First-principles data

We ran r2SCAN + spin-orbit coupling on electrons in the conduction band of Al5C3N [P6_3/mmc] and found that its 900 K Seebeck coefficient when doped to 1e+18 carriers per cubic centimeter is -626 μV K⁻¹, its 900 K Seebeck coefficient when doped to 1e+19 carriers per cubic centimeter is -428 μV K⁻¹, its 900 K Seebeck coefficient when doped to 1e+20 carriers per cubic centimeter is -237 μV K⁻¹ and its 900 K Seebeck coefficient when doped to 1e+21 carriers per cubic centimeter is -77 μV K⁻¹.
When hole-type charge carriers in NdZnAsO [P4/nmm] is calculated with HSE06, the 900 K Seebeck coefficient when doped to 1e+18 carriers per cubic centimeter is 698 μV K⁻¹, the 900 K Seebeck coefficient when doped to 1e+19 carriers per cubic centimeter is 500 μV K⁻¹, the 900 K Seebeck coefficient when doped to 1e+20 carriers per cubic centimeter is 302 μV K⁻¹ and the 900 K Seebeck coefficient when doped to 1e+21 carriers per cubic centimeter is 114 μV K⁻¹.
We ran r2SCAN + spin-orbit coupling on hole-type charge carriers in LiAuF4 [C2/c] (remark: The holes are so heavy that they may hop rather than move in bands, which the calculation assumes) and found that its 900 K Seebeck coefficient when doped to 1e+18 carriers per cubic centimeter is 852 μV K⁻¹, its 900 K Seebeck coefficient when doped to 1e+19 carriers per cubic centimeter is 654 μV K⁻¹, its 900 K Seebeck coefficient when doped to 1e+20 carriers per cubic centimeter is 455 μV K⁻¹ and its 900 K Seebeck coefficient when doped to 1e+21 carriers per cubic centimeter is 255 μV K⁻¹.
We ran HSE06 + spin-orbit coupling on electrons in the conduction band of NaAuO2 [Cmcm] and found that its 900 K Seebeck coefficient when doped to 1e+18 carriers per cubic centimeter is -707 μV K⁻¹, its 900 K Seebeck coefficient when doped to 1e+19 carriers per cubic centimeter is -509 μV K⁻¹, its 900 K Seebeck coefficient when doped to 1e+20 carriers per cubic centimeter is -313 μV K⁻¹ and its 900 K Seebeck coefficient when doped to 1e+21 carriers per cubic centimeter is -140 μV K⁻¹.
When holes in YPO4 [P21/c] is calculated with HSE06 + spin-orbit coupling (remark: The holes are so heavy that they may hop rather than move in bands, which the calculation assumes), the 900 K Seebeck coefficient when doped to 1e+18 carriers per cubic centimeter is 818 μV K⁻¹, the 900 K Seebeck coefficient when doped to 1e+19 carriers per cubic centimeter is 620 μV K⁻¹, the 900 K Seebeck coefficient when doped to 1e+20 carriers per cubic centimeter is 421 μV K⁻¹ and the 900 K Seebeck coefficient when doped to 1e+21 carriers per cubic centimeter is 222 μV K⁻¹.
We ran r2SCAN + spin-orbit coupling on holes in Ba2Sr(AsO4)2 [R-3m] and found that its 900 K Seebeck coefficient when doped to 1e+18 carriers per cubic centimeter is 840 μV K⁻¹, its 900 K Seebeck coefficient when doped to 1e+19 carriers per cubic centimeter is 642 μV K⁻¹, its 900 K Seebeck coefficient when doped to 1e+20 carriers per cubic centimeter is 443 μV K⁻¹ and its 900 K Seebeck coefficient when doped to 1e+21 carriers per cubic centimeter is 247 μV K⁻¹.
When hole-type charge carriers in lizardite (Mg3Si2O5(OH)4) [P31m] is calculated with r2SCAN + spin-orbit coupling, the 900 K Seebeck coefficient when doped to 1e+18 carriers per cubic centimeter is 846 μV K⁻¹, the 900 K Seebeck coefficient when doped to 1e+19 carriers per cubic centimeter is 648 μV K⁻¹, the 900 K Seebeck coefficient when doped to 1e+20 carriers per cubic centimeter is 449 μV K⁻¹ and the 900 K Seebeck coefficient when doped to 1e+21 carriers per cubic centimeter is 250 μV K⁻¹.
When electrons in the conduction band of KIn3Cr2O8(OH)6 [R-3m] is calculated with r2SCAN + spin-orbit coupling (remark: The electrons are so heavy that they may hop rather than move in bands, which the calculation assumes), the 900 K Seebeck coefficient when doped to 1e+18 carriers per cubic centimeter is -837 μV K⁻¹, the 900 K Seebeck coefficient when doped to 1e+19 carriers per cubic centimeter is -638 μV K⁻¹, the 900 K Seebeck coefficient when doped to 1e+20 carriers per cubic centimeter is -440 μV K⁻¹ and the 900 K Seebeck coefficient when doped to 1e+21 carriers per cubic centimeter is -240 μV K⁻¹.
When electrons in the conduction band of Cu3VSeS3 [R3m] is calculated with HSE06 + spin-orbit coupling, the 900 K Seebeck coefficient when doped to 1e+18 carriers per cubic centimeter is -824 μV K⁻¹, the 900 K Seebeck coefficient when doped to 1e+19 carriers per cubic centimeter is -626 μV K⁻¹, the 900 K Seebeck coefficient when doped to 1e+20 carriers per cubic centimeter is -428 μV K⁻¹ and the 900 K Seebeck coefficient when doped to 1e+21 carriers per cubic centimeter is -234 μV K⁻¹.
When electrons in the conduction band of SrLaAuS3 [Cmcm] is calculated with HSE06 + spin-orbit coupling, the 900 K Seebeck coefficient when doped to 1e+18 carriers per cubic centimeter is -621 μV K⁻¹, the 900 K Seebeck coefficient when doped to 1e+19 carriers per cubic centimeter is -425 μV K⁻¹, the 900 K Seebeck coefficient when doped to 1e+20 carriers per cubic centimeter is -245 μV K⁻¹ and the 900 K Seebeck coefficient when doped to 1e+21 carriers per cubic centimeter is -100 μV K⁻¹.
When electrons in the conduction band of AgAl3As2Se2 [P-4m2] is calculated with HSE06 + spin-orbit coupling, the 900 K Seebeck coefficient when doped to 1e+18 carriers per cubic centimeter is -532 μV K⁻¹, the 900 K Seebeck coefficient when doped to 1e+19 carriers per cubic centimeter is -344 μV K⁻¹, the 900 K Seebeck coefficient when doped to 1e+20 carriers per cubic centimeter is -197 μV K⁻¹ and the 900 K Seebeck coefficient when doped to 1e+21 carriers per cubic centimeter is -100 μV K⁻¹.
When holes in SrCaMg2Sn2 [P3m1] is calculated with r2SCAN + spin-orbit coupling (remark: The undoped crystal's own electrons and holes change the coefficient by 10 μV/K or more up to 10²⁰ per cm³ at 300 K, up to 10²⁰ at 600 K and up to 10²⁰ at 900 K, and the second set's often at heavier doping and lower temperature too. Those values, of which some even have their sign reversed, hang on the overlap, and on giving electrons and holes the same relaxation time. r2SCAN can close a real gap. HSE06 gives these bands no gap), the 900 K Seebeck coefficient when doped to 1e+18 carriers per cubic centimeter is -50 μV K⁻¹, the 900 K Seebeck coefficient when doped to 1e+19 carriers per cubic centimeter is -49 μV K⁻¹, the 900 K Seebeck coefficient when doped to 1e+20 carriers per cubic centimeter is -37 μV K⁻¹ and the 900 K Seebeck coefficient when doped to 1e+21 carriers per cubic centimeter is 55 μV K⁻¹.
When electrons in Ba2BN2F [Pnma] is calculated with r2SCAN + spin-orbit coupling, the 900 K Seebeck coefficient when doped to 1e+18 carriers per cubic centimeter is -719 μV K⁻¹, the 900 K Seebeck coefficient when doped to 1e+19 carriers per cubic centimeter is -521 μV K⁻¹, the 900 K Seebeck coefficient when doped to 1e+20 carriers per cubic centimeter is -326 μV K⁻¹ and the 900 K Seebeck coefficient when doped to 1e+21 carriers per cubic centimeter is -145 μV K⁻¹.
When electrons in the conduction band of monoclinic ZrO2 is calculated with r2SCAN + spin-orbit coupling, the 900 K Seebeck coefficient when doped to 1e+18 carriers per cubic centimeter is -761 μV K⁻¹, the 900 K Seebeck coefficient when doped to 1e+19 carriers per cubic centimeter is -562 μV K⁻¹, the 900 K Seebeck coefficient when doped to 1e+20 carriers per cubic centimeter is -365 μV K⁻¹ and the 900 K Seebeck coefficient when doped to 1e+21 carriers per cubic centimeter is -179 μV K⁻¹.
When hole-type charge carriers in Ba3Al2P4 [Pnma] is calculated with HSE06 + spin-orbit coupling, the 900 K Seebeck coefficient when doped to 1e+18 carriers per cubic centimeter is 716 μV K⁻¹, the 900 K Seebeck coefficient when doped to 1e+19 carriers per cubic centimeter is 517 μV K⁻¹, the 900 K Seebeck coefficient when doped to 1e+20 carriers per cubic centimeter is 320 μV K⁻¹ and the 900 K Seebeck coefficient when doped to 1e+21 carriers per cubic centimeter is 129 μV K⁻¹.
When hole-type charge carriers in CuCl-IV is calculated with r2SCAN + spin-orbit coupling (remark: The undoped crystal's own electrons and holes change the coefficient by 10 μV/K or more up to 10¹⁸ per cm³ at 600 K and up to 10¹⁹ at 900 K, and the second set's often at heavier doping and lower temperature too. Those values, of which some even have their sign reversed, hang on the gap, and on giving electrons and holes the same relaxation time. r2SCAN usually makes a gap too narrow. HSE06 gives these bands a gap of 2.13 eV), the 900 K Seebeck coefficient when doped to 1e+18 carriers per cubic centimeter is -360 μV K⁻¹, the 900 K Seebeck coefficient when doped to 1e+19 carriers per cubic centimeter is 393 μV K⁻¹, the 900 K Seebeck coefficient when doped to 1e+20 carriers per cubic centimeter is 448 μV K⁻¹ and the 900 K Seebeck coefficient when doped to 1e+21 carriers per cubic centimeter is 256 μV K⁻¹.